Computed values

| Formula | Symmetry | Case | Theory | Remark | Result |
|---|---|---|---|---|---|
| vitreous GeO2 | - | reaction Ge-O + HBr → Ge-Br + H-O of one molecule with one Ge-O bond, one site chosen for a low-lying TS, d(Ge–O) = 1.75 Å, ∠Ge–O–Ge = 127°, 4 O on the attacked Ge, 2 Ge on the leaving O | PBE0-D3(BJ) on r2SCAN+rVV10 geometries | the same calculation in r2SCAN+rVV10 missed its lab check on reaction energies; a learned potential made the glass | E(product) − E(empty glass) − E(free molecule) -0.84 eV |
| amorphous In-Ga-Zn-O (In:Ga:Zn = 3:2:1) | - | Ga atom (neighbours O at 1.82, 1.83 and 1.88 Å; H at 1.67 Å; nearest metal Ga at 2.78 Å; 1.67 Å from the defect) at an O vacancy holding one H (charge -1; as H on metal; the missing O was bonded to 2 In and 2 Ga; nearest metals Ga at 1.7 Å, Ga at 1.9 Å, In at 2.9 Å, In at 3.4 Å and In at 3.4 Å) | LAK on r2SCAN geometries | such values missed their lab check; a learned potential made the glass; it may ionize in a larger cell; metals trap two of the electrons, and in HSE06 such forms are almost never as stable as charge +1; includes a lasting rearrangement of the glass | C_Q(⁷¹Ga) -23.3 MHz; asymmetry parameter of the nuclear quadrupole interaction 0.60 |
| interstitial Au in amorphous Ti35Al15N50 | - | inserted into the largest voids, then relaxed, average over sites | RPBE on r2SCAN geometries | not checked against measurements; a learned potential made the glass; the glass settled further at some sites | E_sol (ref. bulk Au) 1.01 eV |
| initially clean Al(110) with 4.4 Cl atoms added per nm² | - | recoil ejection of Al from the surface, single MD trajectory, 10.26 eV outward normal recoil of Al (7 Al-Al, 2 Al-Cl surface bonds, depth 2.12 Å below the top atom), cell area 0.90 nm², 0 K | r2SCAN molecular dynamics | - | maximum restoring force on the Al atom 7.89 eV/Å; upward displacement of the Al atom at maximum force 1.16 Å; θ_exit (from the surface normal, as the Al comes clear) 5 deg; kinetic energy of Al parallel to the surface at the moment of escape 0.00 eV; substrate kinetic energy as the aluminum atom escapes from the surface 3.17 eV; largest displacement of any substrate atom when the aluminum atom breaks free of the surface 2.82 Å |
| niobium disilicide | P6222, no. 180 | Pt-for-Nb substitution, rich limits from the elemental reference phases or the onset of spontaneous vacancy formation, neglecting secondary compound phases | r2SCAN | not checked against measurements | solution energy of Pt under Nb-rich conditions, relative to bulk Pt 1.91 eV; solution energy of Pt under Si-rich conditions, relative to bulk Pt 0.31 eV |
| decomposition step of surface-bound cyclic C(O)CCHCHCHCH to cyclic C(O)CCCHCHCH plus adsorbed H on Ir(100) | - | - | rev-vdW-DF2 | - | carbon-hydrogen distance in the activated complex (bond being broken) 1.48 Å; absolute value of the transition-state imaginary frequency, frozen slab 761 1/cm; Q_ads^TS (Bader, net) -0.67 e; E_ZPE(TS) − E_ZPE(IS) -0.16 eV |
| amorphous In-Ga-Zn oxide (In:Ga:Zn = 2:1:2) | - | O atom (bonded to 3 In and 1 Ga at 1.89 to 2.35 Å), defect-free, quenched sample 5 | HSE06 on r2SCAN geometries | such values missed their lab check; a learned potential made the glass | ¹⁷O quadrupolar coupling constant C_Q 3.03 MHz |
| uncovered (0001) face of ruthenium | - | N atom (bonded to 2 C and Ta, and to Ru of the surface; one of 3 alike) of intact adsorbed Ta(NMe2)5, coverage = 0.99/nm2 | RPBE ΔSCF on r2SCAN+rVV10 geometries | not checked against measurements; at best metastable, as a reacted form is lower | core-level N 1s binding-energy shift (relative to N bonded to 2 C and Ta in gaseous Ta(NMe2)5, a mean over 5 such atoms, after adding the adsorbate-free surface's work function) 0.41 eV |
| one Cl atom replacing one O atom in amorphous Ga-Zn oxide (Ga:Zn atomic ratio 5:1) | - | - | r2SCAN | a learned potential made the glass; not checked against measurements | RMS deviation of the O vacancy filling reaction energy from its site average (source ½Cl2, q = 0 unfilled and +1 filled, electron chemical potential at the CBM) 0.65 eV |
| second intermediate in the aqueous cleavage of the Si-O bond of Si(OSiH3)2(O⁻)-OSiH3 (a cluster model of SiO2 in an alkali) by water (helped by H3PO4) | - | 3 further explicit waters, etchant at 1 mol/L, associative path; at this point: adduct | B3LYP-D4/C-PCM | - | Si–O distance to the leaving group 1.805 Å |
| reaction Si3H8* → SiH3SiH2* + SiH3* on Ni/Si-terminated NiSi(111) precovered with 1.9 dmap per nm² | - | 1.54 nm² cell, dmap: 1-dimethylamino-2-propoxide | harmonic transition-state theory on r2SCAN+rVV10//rev-vdW-DF2 | the same calculation in rev-vdW-DF2 missed its lab check on clean surfaces' barriers; an adsorbed state may be short-lived; it may split as it lands; the layer has a lower arrangement that the search missed; getting through the layer probably has a higher barrier; only an estimate, as no saddle converged | log10 k_fwd (s⁻¹) at 200 °C 7.8; log10 k_fwd (s⁻¹) at 300 °C 8.2; log10 k_fwd (s⁻¹) at 400 °C 8.5 |
| P21/c HfO2 co-doped with 12.5% La on the cation sublattice and 6.25% F on the anion sublattice | - | zero stress, one Hf28La4O60F4 special quasirandom structure (SQS) | r2SCAN+rVV10 | not checked against measurements | ε_∞ (mean) 4.41 |